Q: What does PBEsol on r2SCAN+rVV10 geometries give for a Pca2_1 Hf<sub>0.5</sub>Zr<sub>0.5</sub>O<sub>2</sub> (101) slab in vacuum (8 cation layers) (polar axis c, Hf and Zr in alternate planes, at +3% biaxial strain, with 1 × (OH⁻ added on the positive face and H⁺ added on the negative face) per 39 Å² cell) (remark: not checked against measurements; includes the effect of the field from its faces' net charge; the bare film is only metastable)?
A: The formation energy per pair of surface charges from the clean film and H<sub>2</sub>O (negative when energetically favoured) is -2.251 eV.

Q: What does LDA on r2SCAN+rVV10 geometries give for a free-standing (011) film of 4 cation layers cut from polar orthorhombic (Pca21) HfO2 (polar axis c, 1×2 cell, with 1 × (O²⁻ added on the positive face and O²⁻ taken off on the negative face) per 74 Å² cell, faces named by its polarization as cut) (remark: not checked against measurements; the film left that phase as it relaxed, and what it became depends on the search; the bare film is only metastable)?
A: The total-energy difference from the pristine slab per charge pair introduced at the surfaces (negative = stabilizing) is -3.031 eV.

Q: What does LDA on r2SCAN+rVV10 geometries give for a free-standing (110) film of 6 cation layers cut from tetragonal (P42/nmc) ZrO2 (indexed on a 3.6 × 3.6 × 5.2 Å cell, with 1 × (O replaced by NH) on each face per 26 Å² cell) (remark: not checked against measurements; the bare film is only metastable; it may have no barrier to the lower form; only metastable)?
A: The reaction energy ΔE per replacement of O with NH on the pristine film, consuming NH<sub>3</sub> and releasing H<sub>2</sub>O (negative if favourable) is 0.887 eV.